NiV3P4 in Pm by DFT (r2SCAN) -> magnetic moment on the nickel atom 0.05 μ_B
Cd4Cu7As in Pnnm by DFT (r2SCAN) -> ΔHf -0.02 eV/atom
MnGe3Cl8 in P1 by r2SCAN+U+rVV10 -> ΔHf -1.03 eV/atom
SnGaMgSc in Pmmm by DFT (r2SCAN) -> elastic shear modulus 35.4 GPa, E-modulus 90.3 GPa, Poisson ratio (ν) 0.27, density ρ 5.28 g cm⁻³, bulk modulus B 66.1 GPa, elastic anisotropy (universal index) 0.20
AuPd3B in Amm2 by DFT (r2SCAN) -> imaginary dielectric function ε2 (interband only) at 3 eV 9.3, imaginary dielectric function ε2 (interband only) at 5 eV 7.0
SnZr3N in Cmcm by DFT (r2SCAN) -> mean ε2 over 800–2500 nm (interband only, no Drude term) 31
TiV2Co in Immm by DFT (r2SCAN) -> atomic volume 13.3 Å^3/atom
BaLa2Te3 in Immm by r2SCAN+rVV10 -> EFG tensor eigenvalue Vzz for Ba -3.97 ×10²¹ V/m², EFG asymmetry parameter η at the Ba site 0.43, size of the Ba NMR quadrupolar coupling CQ 22.6 MHz, Ba NQR frequency ν_NQR (highest line) 11.7 MHz, EFG tensor eigenvalue Vzz for La 3.28 ×10²¹ V/m², EFG asymmetry parameter η at the La site 0.03
Zn4Au3Cu in R-3m by DFT (r2SCAN) -> atomic volume 14.9 Å^3/atom
AlCaSr2O4F in Fmmm by DFT (r2SCAN) -> mh* (∥ c) 1.5 m_e, a-axis hole effective mass 2.2 m_e, m*h,b 3.6 m_e
Cu2Y2Si3 in Cmcm by DFT (r2SCAN) -> ⟨V_Bader⟩(Y) 15.0 Å3, ⟨V_Bader⟩(Cu) 14.5 Å3, ⟨V_Bader⟩(Si) 20.4 Å3
Ca2MgPt4Ga3 in P-4m2 by DFT (r2SCAN) -> optical dielectric constant (real part, 633 nm) -9.0, ε2 at 633 nm 14
IrRu2Fe in Pnma by DFT (r2SCAN) -> 3d-projected electron count per Fe site in the occupied bands 6.6, DOS-weighted average of E − EF over occupied Fe 3d states -3.19 eV, 4d-projected electron count per Ru site in the occupied bands 7.2, DOS-weighted average of E − EF over occupied Ru 4d states -3.25 eV, 5d-projected electron count per Ir site in the occupied bands 7.8, DOS-weighted average of E − EF over occupied Ir 5d states -4.07 eV
SnInSbSe in R3m, Sb-121 Moessbauer spectrometry by r2SCAN+rVV10 -> chemical isomer shift of antimony with respect to InSb -0.14 mm/s, quadrupolar coupling constant at the Sb nucleus 4.73 mm/s, EFG tensor eigenvalue Vzz for Sb -10.8 ×10²¹ V/m², EFG asymmetry parameter η at the Sb site 0.00
CuIrRh2Y4 in P4/mmm by DFT (r2SCAN) -> ħω_p 4.70 eV, rms electron group velocity at EF 5.88 ×10⁵ m/s, ρ·λ 14.2 ×10⁻¹⁶ Ω m², minimum unscreened plasma frequency 3.91 eV, maximum Drude plasma frequency 5.05 eV, resistivity × MFP along the best axis 12.6 ×10⁻¹⁶ Ω m²
ZrHfC in P3m1 by DFT (r2SCAN) -> volume-normalized absorption cross section of a small nanosphere in water (400–700 nm) 15 μm²/μm³, volume-normalized absorption cross section of a small nanosphere in water (700–1350 nm) 8.6 μm²/μm³
Cu4PtPd5 in P4/mmm by DFT (r2SCAN) -> C11 259 GPa, C12 126 GPa, C13 174 GPa, C33 194 GPa, C44 94.7 GPa, C66 47.3 GPa
Zn11RuHf in C2/m by DFT (r2SCAN) -> N(EF) with SOC 0.37 per eV per atom, binding energy per atom relative to free atoms (SOC included) 2.29 eV/atom
Ti7MnSr7BaO24 in R3m by r2SCAN+U -> size of the Mn NMR quadrupolar coupling CQ 0.806 MHz, Mn NQR frequency ν_NQR (highest line) 0.242 MHz
Pt6FeMg in P4/mmm by DFT (r2SCAN) -> EFG tensor eigenvalue Vzz for Mg 0.12 ×10²¹ V/m², EFG asymmetry parameter η at the Mg site 0.00, size of the Mg NMR quadrupolar coupling CQ 0.557 MHz, Mg NQR frequency ν_NQR (highest line) 0.167 MHz, EFG tensor eigenvalue Vzz for Fe 0.54 ×10²¹ V/m², EFG asymmetry parameter η at the Fe site 0.00
NbSe3 (niobium triselenide) in Cmcm by r2SCAN+rVV10 -> 4d-projected electron count per Nb site in the occupied bands 4.0, 4p-projected electron count per Se site in the occupied bands 4.2, DOS-weighted average of E − EF over occupied Se 4p states -3.96 eV
Sr2CN2BrCl in Cm by DFT (r2SCAN) -> EFG tensor eigenvalue Vzz for C -4.22 ×10²¹ V/m², EFG asymmetry parameter η at the C site 0.04, EFG tensor eigenvalue Vzz for Br 1.73 ×10²¹ V/m², EFG asymmetry parameter η at the Br site 0.20, size of the Br NMR quadrupolar coupling CQ 12.9 MHz, Br NQR frequency ν_NQR (highest line) 6.51 MHz
CsSbSiS4 in P21/m by r2SCAN+rVV10 -> 3p-projected electron count per S site in the occupied bands 4.7, VBM-referenced center of mass of the occupied S 3p partial DOS -2.29 eV
Mg3Zn2In2 in C2/m by DFT (r2SCAN) -> elastic shear modulus 23.0 GPa, E-modulus 59.7 GPa, Poisson ratio (ν) 0.30, density ρ 4.93 g cm⁻³, bulk modulus B 48.9 GPa, elastic anisotropy (universal index) 0.24